With HLE17, we obtain for GeH3Cl (Cmc21) a conduction-band effective mass of 0.78 m_e.
With DFT (PBEsol), we obtain for cubic ordered Zr$_{0.5}$Ti$_{0.5}$Co (Fm$\bar{3}$m, no. 225) a V/N of 14 A^3/atom.
Calculations on orthorhombic sodium silver chloride Na$_{2}$AgCl (Cmcm, no. 63) with DFT (PBEsol) yield a Θ$_{D}$ (elastic) of 181.8 K.
Calculations on tetragonal intermetallic Ni$_{8}$Ag (I4/mmm, no. 139) with mBEEF yield a net magnetization of 0.6 Bohr magnetons per atom.
Calculations on tetragonal intermetallic La$_{2}$Cu$_{3}$ZnSn$_{4}$ (P$\bar{4}$m2, no. 115) (under biaxial strain of +0.75% in the (001) plane) with DFT (r2SCAN) yield a density of states within about 0.2 eV of the Fermi energy of 0.278 states/eV per atom, a total energy per atom referenced to zero strain of 0.849 meV/atom and an avg. in-plane stress (+ = tension) of 0.874 GPa.
With DFT (r2SCAN), we obtain for monoclinic barium tin sulfide Ba$_{5}$SnS$_{6}$ (C2/m, no. 12) (under biaxial strain of +1.5% in the (100) plane) a calculated band gap of 2.2 eV.
Calculations on Co6SiSb (P4/mmm) (-0.75% uniaxial strain along [001]) with SevenNet-l3i5 (machine-learned potential) yield a V/N of 12 A^3/atom.
Calculations on La2Cu4P3 (I-4m2) (on the lattice of La2Pd4P3) with optB86b-vdW yield a calculated band gap of 0.0 eV.
With hybrid DFT (HSE06), we obtain for ThSi2-type yttrium disilicide a density of states within about 0.2 eV of the Fermi energy of 0.270 states/eV per atom.
Calculations on rhombohedral strontium ruthenium nickel oxide SrRuNi$_{3}$O$_{8}$ (R$\bar{3}$m, no. 166) with DFT (r2SCAN) yield a ρ of 4.803 g cm⁻³, a nearest-neighbor distance averaged over all atoms of 1.963 Å, an a-axis length of 5.779 Å, a unit cell dimension c of 17.67 Å and a ⟨d⟩ from the Sr site to its 6 NNs of 2.535 Å.
Calculations on orthorhombic intermetallic BaSr$_{2}$Hg$_{4}$ (Immm, no. 71) (under biaxial strain of -4.5% in the (001) plane) with LAK yield a calculated band gap of 0.0 eV.
Calculations on monoclinic titanium tantalum vanadium sulfide TiTa$_{2}$VS$_{8}$ (P2/m, no. 10) with r²SCAN+D3(BJ) yield an a-axis length of 5.861 Å, a cell parameter along the b axis of 3.372 Å, a unit cell dimension c of 11.59 Å, a ρ of 5.201 g cm⁻³, a nearest-neighbor distance averaged over all atoms of 2.425 Å and an interaxial angle β in the conventional cell of 90.08 °.
Calculations on tetragonal intermetallic LuPdSn$_{2}$ (P4/nmm, no. 129) with PET-OMat-S (machine-learned potential) yield a lowest optical phonon frequency at Γ (imaginary shown as negative) of 42.79 cm-1.
With DFT (r2SCAN), we obtain for tetragonal Al$_{2}$Zr$_{2}$Sc$_{4}$SiC (I4/mmm, no. 139) an a-axis length of 6.636 Å, a unit cell dimension c of 9.536 Å, a ρ of 3.609 g cm⁻³, a nearest-neighbor distance averaged over all atoms of 2.468 Å, a smallest first-neighbour distance of scandium of 2.211 Å and a longest center-to-vertex distance in the Sc coordination polyhedron of 2.482 Å.
With DFT (PBEsol), we obtain for BaSrCd4O6 (C2/m) a ρ of 7.273 g cm⁻³, a nearest-neighbor distance averaged over all atoms of 2.394 Å, an a-axis length of 17.56 Å, a cell parameter along the b axis of 3.500 Å, a unit cell dimension c of 6.098 Å and an interaxial angle β in the conventional cell of 110.1 °.
Calculations on orthorhombic gadolinium iron germanide GdFeGe$_{2}$ (Cmcm, no. 63) with hybrid DFT (HSE06) (remark: doubtful: it relaxed to a cell whose proportions differ from the given one's by over 8%) yield a net magnetization of 2.5 Bohr magnetons per atom.
With WC, we obtain for rhombohedral calcium palladium arsenide Ca$_{2}$Pd$_{3}$As (R$\bar{3}$m, no. 166) a density of states within about 0.2 eV of the Fermi energy of 0.436 states/eV per atom.
With DFT (r2SCAN), we obtain for tetragonal gold aluminum titanium oxide AuAlTi$_{2}$O$_{6}$ (P4/mmm, no. 123) (P = 3 GPa) (remark: doubtful: the average over energy may be far from the value at the Fermi level itself, and can even change the other way) a density of states within about 0.2 eV of the Fermi energy of 0.177 states/eV per atom.
With hybrid DFT (HSE06), we obtain for rhombohedral tungsten cobalt nickel silicide WCo$_{4}$NiSi$_{9}$ (R3m, no. 160) (uniaxial strain ∥ [1$\bar{1}$00]: -2.4%) a density of states within about 0.4 eV of the Fermi energy of 0.248 states/eV per atom.
Calculations on monoclinic niobium titanium silicide Nb$_{2}$Ti$_{3}$Si$_{4}$ (P2$_{1}$/c, no. 14) with MS-PBEl (remark: doubtful: it includes the strain energy of another functional's geometry) yield a ΔE$_{f}$ of -0.7 eV per atom.
With DFT (LDA), we obtain for cubic intermetallic Pt$_{7}$Cu (Fm$\bar{3}$m, no. 225) (+3% (001) biaxial strain, out-of-plane dimension fixed) a density of states within about 0.2 eV of the Fermi energy of 1.378 states/eV per atom.
With PET-OMAD-S (machine-learned potential), we obtain for trigonal scandium titanium bismuth phosphide ScTi$_{3}$Bi$_{2}$P$_{2}$ (P$\bar{3}$m1, no. 164) (P3m1 ordering, 2% unlike pairs) a V/N of 19 A^3/atom.
Calculations on monoclinic ordered CaBiO$_{2}$I$_{0.25}$Br$_{0.75}$ (Cm, no. 8) (under biaxial strain of -1% in the (010) plane) with DFT (PBEsol) yield a conduction-band effective mass of 0.63 m_e.
Calculations on tetragonal tetrabromomethane (CBr$_{4}$) (I$\bar{4}$2m, no. 121) with SCAN+rVV10 yield a calculated smallest valence-to-conduction band gap at the same k-point of 2.898 eV.